DFT results

Formula	Space group	Functional	Bulk modulus B [GPa]
BaSrPdGa	R3m	PBEsol	20